Simulation summary

Task: estimate the optB88-vdW result for TiTe₃ (#11).
Answer: density of states within about 0.2 eV of the Fermi level 0.383 states/eV per atom

Task: estimate the AM05 result for AuBi (#87).
Answer: density of states within about 0.2 eV of the Fermi level 0.425 states/eV per atom

Q: What does vdW-DF3-opt2 give for BaCuSO (#47) (+0.75% uniaxial deformation along [001])?
A: The density of states within about 0.2 eV of the Fermi level is 0.444 states/eV per atom, the mean Fermi velocity is 4.103 10⁵ m/s, the energy relative to the unstrained cell is 0.105 meV/atom and the uniaxial stress, positive in tension is 0.311 GPa.

Q: What does LDA give for CrPt₆Cu (#225) (external pressure of 4 GPa)?
A: The density of states within about 0.2 eV of the Fermi level is 1.081 states/eV per atom, the spin polarisation near the Fermi level is 22.34 % and the largest spin moment on one atom is 2.380 μB.

Task: estimate the r²SCAN result for Sc₂HfO (#194).
Answer: density of states within about 0.2 eV of the Fermi level 0.805 states/eV per atom

Q: What does r²SCAN give for In₄N₂AsSb (#115) (+0.5% uniaxial deformation along [100])?
A: The density of states within about 0.2 eV of the Fermi level is 0.235 states/eV per atom, the energy relative to the unstrained cell is 0.067 meV/atom and the uniaxial stress, positive in tension is 0.246 GPa.

Q: What does r²SCAN give for Rh₅Ni₃ (#119)?
A: The density of states within about 0.2 eV of the Fermi level is 1.069 states/eV per atom, the spin polarisation near the Fermi level is -20.67 % and the largest spin moment on one atom is 0.953 μB.

Q: What does HSE06+D3(BJ) give for V₅Se₂ (#139) (under +4.5% shear between [100] and [001])?
A: The density of states within about 0.2 eV of the Fermi level is 0.531 states/eV per atom.

Q: What does HSE06 give for MoCo₄Al₅ (#123)?
A: The density of states within about 0.2 eV of the Fermi level is 0.195 states/eV per atom.

Q: What does r2SCAN+SOC give for Ag₄Au₅Zn (#10) (+1% axial strain along [100] at fixed cross-section)?
A: The density of states within about 0.2 eV of the Fermi level is 0.270 states/eV per atom.

Task: estimate the WC result for NpTe₂ (#129).
Answer: density of states within about 0.2 eV of the Fermi level 2.433 states/eV per atom, spin polarisation near the Fermi level 92.74 % and largest spin moment on one atom 3.756 μB

Q: What does PBEsol give for MgHf₄N₅ (#71) (constrained to the MgTi₄N₅ lattice)?
A: The density of states within about 0.2 eV of the Fermi level is 0.182 states/eV per atom, the shear modulus (Hill average) is 273.3 GPa, the Young's modulus (Hill average) is 695.7 GPa, the Poisson's ratio (Hill average) is 0.273, the longitudinal speed of sound in a polycrystal is 7.812 km/s and the transverse speed of sound in a polycrystal is 4.365 km/s.

Q: What does r2SCAN+rVV10 give for Nb₂Ag (#139)?
A: The density of states within about 0.2 eV of the Fermi level is 0.645 states/eV per atom and the mean Fermi velocity is 5.590 10⁵ m/s.

Task: estimate the TM result for Sc₃VIr₄ (#166).
Answer: density of states within about 0.2 eV of the Fermi level 0.593 states/eV per atom, spin polarisation near the Fermi level 63.34 % and largest spin moment on one atom 1.549 μB

Q: What does LDA give for YPd5Se (P4/mmm) (+3% uniaxial strain along [001])?
A: The density of states within about 0.2 eV of the Fermi level is 0.466 states/eV per atom.

Task: estimate the TASK result for Hf₇Ru (#139).
Answer: density of states within about 0.2 eV of the Fermi level 1.251 states/eV per atom

Q: What does r²SCAN give for V₂MoPb (#40)?
A: The density of states within about 0.2 eV of the Fermi level is 0.467 states/eV per atom.

Q: What does SCAN+rVV10 give for Pd₃In (#221) (biaxially strained by +2.4% in the (110) plane)?
A: The density of states within about 0.2 eV of the Fermi level is 0.762 states/eV per atom, the mean Fermi velocity is 3.753 10⁵ m/s, the energy relative to the unstrained cell is 12.31 meV/atom and the mean in-plane stress, positive in tension is 5.482 GPa.

Q: What does PBEsol give for Fe₆PbSi (#166)?
A: The density of states within about 0.2 eV of the Fermi level is 0.807 states/eV per atom, the spin polarisation near the Fermi level is -14.03 %, the largest spin moment on one atom is 2.457 μB, the magnetocrystalline anisotropy (positive for an easy axis) is 0.010 meV/atom, the magnetocrystalline anisotropy per volume (positive for an easy axis) is 0.128 MJ/m³ and the orbital moment of the most magnetic element is 0.041 μB.

Q: What does MS-B86bl give for Pd₇Al (#2)?
A: The density of states within about 0.2 eV of the Fermi level is 1.203 states/eV per atom.

Q: What does WC give for Hg₄SnSe₅ (#166) (constrained to the Pb₄SnSe₅ lattice) (remark: doubtful)?
A: The density of states within about 0.2 eV of the Fermi level is 0.340 states/eV per atom.

Task: estimate the rVV10 result for Cu₂RhBr₆ (#148).
Answer: density of states within about 0.2 eV of the Fermi level 0.886 states/eV per atom, spin polarisation near the Fermi level -73.49 % and largest spin moment on one atom 0.270 μB

Task: estimate the HSE06 result for USb (#225).
Answer: density of states within about 0.2 eV of the Fermi level 0.187 states/eV per atom, spin polarisation near the Fermi level 59.64 % and largest spin moment on one atom 2.773 μB
As measured, it has an ordered moment of 2.82 μB (NaCl type, for U, extrapolated to 0 K, neutron diffraction).

Task: estimate the HISS result for Ru₂N (#141).
Answer: density of states within about 0.2 eV of the Fermi level 0.669 states/eV per atom